Task: estimate the optB88-vdW result for CdMg2Te3 (Cmc21, orthorhombic).
Answer: average volume per atom 35 Å^3/atom

Task: estimate the HSE result for FrNS3 (R3m, rhombohedral).
Answer: average volume per atom 33 Å^3/atom

Task: estimate the optB88-vdW result for Sc5YN6 (P-3m1, trigonal) (remark: doubtful: it includes the strain energy of another functional's geometry).
Answer: ΔE_f -2.2 eV/atom

Q: What does r²SCAN give for SnHfO4 (Cmmm, orthorhombic) (-1.5% biaxial strain in the (001) plane) (remark: without LO-TO splitting)?
A: The ω_max(Γ) is 812 cm^-1.

Task: estimate the r²SCAN result for Ni2CaSi2N (I4/mmm, tetragonal).
Answer: crystal density 4.626 g/cc, nearest-neighbor distance averaged over all atoms 2.045 angstrom, cell length a 3.681 angstrom, c 12.06 angstrom and mean bond length between the Ni site and its 4 nearest neighbours 2.250 angstrom

Q: What does GGA-PBEsol give for MgFeGa (I4mm) (remark: not the ground state)?
A: The ΔE_f is 0.0 eV/atom.

Task: estimate the r²SCAN result for Cu2GeSSe2 (Cmc21) (-1.2% biaxial strain in the (010) plane).
Answer: first-shell Se bond distance (max.) 2.419 angstrom and strain perpendicular to the (010) plane 0.960 %

Q: What does r²SCAN give for InPS2Se2 (C2, monoclinic)?
A: The static relative permittivity is 9.

Q: What does DD-r²SCANH give for SrGeSeO6 (P312, trigonal)?
A: The calculated smallest valence-to-conduction band gap at the same k-point is 6.518 eV.

Q: What does HSE06+BSE give for SnZrBa2O6 (Fm-3m, cubic) (remark: doubtful: the k-points may have missed a band edge, or a crossing of bands)?
A: The exciton binding energy (lowest direct state) is 0.651 eV.

Q: What does HSE give for Ta2Ba3O8 (R-3m, rhombohedral)?
A: The calculated smallest valence-to-conduction band gap at the same k-point is 6.138 eV.

Q: What does PET-MAD-S 1.6 (machine-learned potential) give for Bi2NbTa (Pmm2, orthorhombic) (-1% biaxial strain in the (010) plane)?
A: The wavenumber of the lowest-lying optical phonon at the Brillouin zone centre (negative if imaginary) is 41.71 cm^-1.